Within PET-OMat-S (machine-learned potential), In$_2$AlGaS$_4$ (space group P1) is found to have a shear modulus (Hill average) of 9.59 GPa, a Young's modulus (Hill average) of 22.91 GPa, a Poisson's ratio (Hill average) of 0.195, a longitudinal speed of sound in a polycrystal of 2.681 km/s, a transverse speed of sound in a polycrystal of 1.651 km/s and an elastic Debye temperature of 181.2 K.
Within PET-OMat-S (machine-learned potential), NbB$_4$ (space group Immm) is found to have a shear modulus (Hill average) of 174.7 GPa, a Young's modulus (Hill average) of 417.9 GPa, a Poisson's ratio (Hill average) of 0.196, a longitudinal speed of sound in a polycrystal of 9.708 km/s, a transverse speed of sound in a polycrystal of 5.970 km/s and an elastic Debye temperature of 935.2 K.
Within PBEsol, MgYCuAsP (space group Cm) is found to have a shear modulus (Hill average) of 42.67 GPa, a Young's modulus (Hill average) of 107.2 GPa, a highest zone-centre vibration of the computed cell of 356.7 cm⁻¹, an energy of mixing from MgYCuP2 and MgYCuAs2 in the P3m1 structure of 3.137 meV/atom, a Poisson's ratio (Hill average) of 0.257 and a longitudinal speed of sound in a polycrystal of 5.175 km/s.
Within PET-OMat-S+D3(BJ) (machine-learned potential), LuAl$_2$N$_3$ (space group Imm2) is found to have a shear modulus (Hill average) of 78.66 GPa, a Young's modulus (Hill average) of 204.0 GPa, a Poisson's ratio (Hill average) of 0.297, a longitudinal speed of sound in a polycrystal of 6.645 km/s, a transverse speed of sound in a polycrystal of 3.571 km/s and an elastic Debye temperature of 516.3 K.
Ti$_3$MoSi$_2$ (space group Fmm2) was studied in PET-MAD-S 1.6 (machine-learned potential), where its shear modulus (Hill average) equals 95.26 GPa, its Young's modulus (Hill average) equals 234.4 GPa, its highest zone-centre vibration of the computed cell equals 422.1 cm⁻¹, its energy of mixing from Ti2Si and Mo2Si in the I4/mcm structure equals -69.93 meV/atom, its Poisson's ratio (Hill average) equals 0.230 and its longitudinal speed of sound in a polycrystal equals 7.075 km/s.
Within PET-OMat-S (machine-learned potential), GaAl$_2$N$_2$P (space group Cm) is found to have a shear modulus (Hill average) of 83.84 GPa, a Young's modulus (Hill average) of 208.0 GPa, a Poisson's ratio (Hill average) of 0.240, a Vickers hardness (empirical estimate) of 12.66 GPa, a longitudinal speed of sound in a polycrystal of 8.157 km/s and a transverse speed of sound in a polycrystal of 4.768 km/s.
Within MACE-MPA-0+D3(BJ) (machine-learned potential), In$_2$Ga$_4$NP$_4$As (space group P1) is found to have a shear modulus (Hill average) of 35.10 GPa, a Young's modulus (Hill average) of 91.53 GPa, a highest zone-centre vibration of the computed cell of 435.0 cm⁻¹, an energy of mixing from In6NP4As and Ga6NP4As in the R3 structure of -4.157 meV/atom, a Poisson's ratio (Hill average) of 0.304 and a Vickers hardness (empirical estimate) of 5.300 GPa.
Within PBEsol, BaSrSi4 (space group F-43m) is found to have a shear modulus (Hill average) of 26.88 GPa, a Young's modulus (Hill average) of 63.22 GPa, an elastic constant C11 of 71.46 GPa, an elastic constant C12 of 13.04 GPa, an elastic constant C44 of 25.43 GPa and a Poisson's ratio (Hill average) of 0.176.
V2Co (space group Fmmm) was studied in PET-OMat-S (machine-learned potential) (remark: doubtful: it relaxed to a cell whose proportions differ from the given one's by over 8%), where its shear modulus (Hill average) equals 60.38 GPa, its Young's modulus (Hill average) equals 163.8 GPa, its Poisson's ratio (Hill average) equals 0.356, its longitudinal speed of sound in a polycrystal equals 6.117 km/s, its transverse speed of sound in a polycrystal equals 2.893 km/s and its elastic Debye temperature equals 419.4 K.
Within PET-OMat-S+D3(BJ) (machine-learned potential), AgGeP (space group R3m) is found to have a shear modulus (Hill average) of 21.01 GPa, a Young's modulus (Hill average) of 56.63 GPa, an elastic constant C11 of 97.58 GPa, an elastic constant C12 of 19.80 GPa, an elastic constant C13 of 31.57 GPa and an elastic constant C33 of 253.4 GPa.
Within PET-OMat-S (machine-learned potential), Hf3NbCN3 (space group P3m1) is found to have a shear modulus (Hill average) of 139.4 GPa, a Young's modulus (Hill average) of 351.4 GPa, an elastic constant C11 of 463.9 GPa, an elastic constant C12 of 138.9 GPa, an elastic constant C13 of 122.5 GPa and an elastic constant C33 of 506.1 GPa.
Within MACE-MPA-0 (machine-learned potential), Mo$_2$SiGe$_3$ (space group C2) is found to have a shear modulus (Hill average) of 103.5 GPa, a Young's modulus (Hill average) of 260.4 GPa, a Poisson's ratio (Hill average) of 0.258, a longitudinal speed of sound in a polycrystal of 6.257 km/s, a transverse speed of sound in a polycrystal of 3.572 km/s and an elastic Debye temperature of 479.8 K.
Within PET-OMat-S (machine-learned potential), Hf3TiGe2 (space group Fmm2) is found to have a shear modulus (Hill average) of 88.06 GPa, a Young's modulus (Hill average) of 215.7 GPa, a highest zone-centre vibration of the computed cell of 264.9 cm⁻¹, an energy of mixing from Hf2Ge and Ti2Ge in the I4/mcm structure of 20.83 meV/atom, a Poisson's ratio (Hill average) of 0.225 and a longitudinal speed of sound in a polycrystal of 4.802 km/s.
Within PET-OMAD-S (machine-learned potential), Al$_5$N$_4$P (space group Imm2) is found to have a shear modulus (Hill average) of 89.83 GPa, a Young's modulus (Hill average) of 227.1 GPa, a Poisson's ratio (Hill average) of 0.264, a Vickers hardness (empirical estimate) of 13.56 GPa, a longitudinal speed of sound in a polycrystal of 9.531 km/s and a transverse speed of sound in a polycrystal of 5.397 km/s.
ScAlTa$_2$O$_8$ (space group P2/m) was studied in PET-OMAD-S (machine-learned potential), where its shear modulus (Hill average) equals 101.0 GPa, its Young's modulus (Hill average) equals 260.7 GPa, its Poisson's ratio (Hill average) equals 0.290, its longitudinal speed of sound in a polycrystal equals 6.966 km/s, its transverse speed of sound in a polycrystal equals 3.787 km/s and its elastic Debye temperature equals 565.0 K.
Within MACE-MPA-0+D3(BJ) (machine-learned potential), TlCu$_3$O$_2$ (space group P2) is found to have a shear modulus (Hill average) of 5.49 GPa, a Young's modulus (Hill average) of 15.88 GPa, a Poisson's ratio (Hill average) of 0.445, a longitudinal speed of sound in a polycrystal of 2.726 km/s, a transverse speed of sound in a polycrystal of 0.856 km/s and an elastic Debye temperature of 115.7 K.
VInBiF$_6$ (space group P3) was studied in PBEsol, where its shear modulus (Hill average) equals 8.37 GPa, its Young's modulus (Hill average) equals 21.41 GPa, its elastic constant C11 equals 52.09 GPa, its elastic constant C12 equals 33.94 GPa, its elastic constant C13 equals 8.10 GPa and its elastic constant C33 equals 8.68 GPa.
Zr$_4$Si$_7$Ge (space group Cm) was studied in PET-MAD-S 1.6 (machine-learned potential), where its shear modulus (Hill average) equals 88.30 GPa, its Young's modulus (Hill average) equals 210.5 GPa, its highest zone-centre vibration of the computed cell equals 422.8 cm⁻¹, its energy of mixing from ZrSi2 and ZrGe2 in the Cmcm structure equals 10.75 meV/atom, its Poisson's ratio (Hill average) equals 0.192 and its longitudinal speed of sound in a polycrystal equals 6.691 km/s.
Within PET-MAD-S 1.6 (machine-learned potential), InGa$_2$B$_2$As$_5$ (space group Imm2) is found to have a shear modulus (Hill average) of 54.59 GPa, a Young's modulus (Hill average) of 134.0 GPa, a highest zone-centre vibration of the computed cell of 582.1 cm⁻¹, an energy of mixing from InGa4As5 and InB4As5 in the Imm2 structure of 70.68 meV/atom, a Poisson's ratio (Hill average) of 0.227 and a Vickers hardness (empirical estimate) of 8.242 GPa.
TiWCAs (space group P-6m2) was studied in PET-OMat-S (machine-learned potential), where its shear modulus (Hill average) equals 109.2 GPa, its Young's modulus (Hill average) equals 277.5 GPa, its elastic constant C11 equals 318.0 GPa, its elastic constant C12 equals 122.9 GPa, its elastic constant C13 equals 151.4 GPa and its elastic constant C33 equals 330.8 GPa.
Within SevenNet-l3i5+D3(BJ) (machine-learned potential), Rb$_3$Ag$_2$I$_5$ (space group Immm) is found to have a shear modulus (Hill average) of 6.00 GPa, a Young's modulus (Hill average) of 16.01 GPa, a Poisson's ratio (Hill average) of 0.334, a longitudinal speed of sound in a polycrystal of 2.238 km/s, a transverse speed of sound in a polycrystal of 1.117 km/s and an elastic Debye temperature of 110.8 K.
HgBi$_2$F$_8$ (space group C2/m) was studied in SevenNet-l3i5 (machine-learned potential), where its shear modulus (Hill average) equals 15.15 GPa, its Young's modulus (Hill average) equals 35.69 GPa, its Poisson's ratio (Hill average) equals 0.178, its longitudinal speed of sound in a polycrystal equals 2.345 km/s, its transverse speed of sound in a polycrystal equals 1.468 km/s and its elastic Debye temperature equals 188.9 K.
LiCu$_6$In (space group P-6m2) was studied in PET-OMAD-S (machine-learned potential), where its shear modulus (Hill average) equals 41.01 GPa, its Young's modulus (Hill average) equals 109.6 GPa, its elastic constant C11 equals 167.9 GPa, its elastic constant C12 equals 93.85 GPa, its elastic constant C13 equals 71.52 GPa and its elastic constant C33 equals 196.9 GPa.
GaAlPBi (space group P-4m2) was studied in PBEsol, where its shear modulus (Hill average) equals 29.47 GPa, its Young's modulus (Hill average) equals 75.61 GPa, its elastic constant C11 equals 101.6 GPa, its elastic constant C12 equals 27.90 GPa, its elastic constant C13 equals 43.39 GPa and its elastic constant C33 equals 89.50 GPa.